Simulation summary

| formula | symmetry | system | method | remark | result |
|---|---|---|---|---|---|
| La3Pt2NiIn3 | P-62m | (10-10) surface, 6.6 Å film | r2SCAN | - | density of states within about 0.2 eV of the Fermi level 0.754 states/eV per atom |
| (110) Fr$_{2}$ScAgCl$_{6}$ surface | Fm$\bar{3}$m, cubic | 7.3 Å film | HISS+SOC | - | theoretical band gap 5.42 eV |
| Ruddlesden-Popper Ba2SnO4 | I4/mmm | Sr substituting for Ba, 1 in 10 | HSE06 | - | substitution energy 0.04 eV |
| NbVB$_{2}$ | Pm, monoclinic | - | vdW-DF2 | - | density of states within about 0.4 eV of the Fermi level 0.312 states/eV per atom |
| (110) FeCo$_{2}$Al$_{3}$ surface | P4/mmm, tetragonal | 6.0 Å film | GAM | doubtful | work function 4.59 eV |
| (110) MgPtIn surface | F$\bar{4}$3m, cubic | 6.7 Å film | r2SCAN | - | surface energy 1.00 J/m² |
| Ag2HgSnSe4 | Pmn21 | Pb substituting for Sn, 1 in 4 | HISS+SOC | - | theoretical widest gap near the Fermi level 0.661 eV; theoretical gap between filled and empty levels 0.661 eV |
| Ta$_{3}$Nb$_{4}$Fe | P4/mmm, tetragonal | V$_{Ta}$[0] (14-fold site), 32-atom cell, from the pure elements | r2SCAN | - | defect formation energy 2.94 eV |
| ordered Ba$_{0.5}$Sr$_{0.5}$Mg$_{2}$ | F$\bar{4}$3m, cubic | V$_{Mg}$[0], 24-atom cell | LAK | - | density of states within about 0.4 eV of the Fermi level 0.772 states/eV per atom |
| Cu$_{4}$In$_{4}$Te$_{3}$SeS$_{4}$ | P1, triclinic | - | r2SCAN | - | bulk modulus 59 GPa |
| Sb3AsTe3 | C2/m | - | rev-vdW-DF2 | - | density of states within about 0.4 eV of the Fermi level 0.177 states/eV per atom |
| Y$_{5}$Rh$_{2}$Pd | Fmmm, orthorhombic | N$_{i}$[0], 32-atom cell, from the pure elements | r2SCAN | - | defect formation energy -2.89 eV |
| Pb2SnSSe2 | P-3m1 | (11-20) surface, 6.3 Å film | PBEsol | - | surface energy 0.57 J/m² |
| HoH$_{3}$O$_{3}$ | P6$_{3}$/m, hexagonal | - | TASK | - | largest spin moment on one atom 3.886 μB |
| (110) SrLa$_{2}$ surface | I4/mmm, tetragonal | 7.9 Å film | MACE-MPA-0 (machine-learned potential) | - | surface energy 0.50 J/m² |
| (010) TiAu$_{9}$ surface | C2/m, monoclinic | 6.0 Å film | r2SCAN | - | surface energy 1.24 J/m² |
| Na$_{9}$Li$_{6}$Mg | R3m, rhombohedral | close pair | PBEsol | - | density of states within about 0.4 eV of the Fermi level 0.499 states/eV per atom |
| MnFeAl$_{2}$ | Fm$\bar{3}$m, cubic | - | MACE-MPA-0 (machine-learned potential) | - | shear modulus (Hill average) 52.40 GPa; Young's modulus (Hill average) 134.8 GPa; elastic constant C11 129.1 GPa; elastic constant C12 92.74 GPa; elastic constant C44 102.7 GPa; Poisson's ratio (Hill average) 0.286 |
| Mn$_{2}$Al | I4/mmm, tetragonal | Co$_{Mn}$, 1 in 18 | r2SCAN | - | substitution energy 0.07 eV |
| (110) CrAl$_{4}$ surface | I4/m, tetragonal | 9.1 Å film | HISS | doubtful | work function 4.41 eV |
| ordered Cd$_{0.75}$Zn$_{0.25}$Te | I$\bar{4}$2m, tetragonal | Sb$_{Cd}$ (site 1 of 2), 1 in 12 | r2SCAN | doubtful: the moment doesn't fit the electron count, so bands are partly filled on this k-mesh | net spin moment of the cell 0.707 μB; largest spin moment on one atom 0.208 μB |
| Ga$_{2}$Al$_{2}$PAs$_{3}$ | Fmm2, orthorhombic | V$_{Al}$[0], 40-atom cell | r2SCAN | - | theoretical widest gap near the Fermi level 1.361 eV; theoretical gap between filled and empty levels 0.000 eV |
| TiRhCoSn | F-43m | - | r2SCAN | not the ground state | lattice constant a 6.216 Å |
| CaHfN$_{2}$ | R$\bar{3}$m, rhombohedral | C$_{N}$, 1 in 14 | r2SCAN | - | lattice constant a 3.289 Å; lattice constant c 16.79 Å; mean distance from the doped site to its 6 nearest neighbours 2.383 Å; change in volume per atom 0.838 % |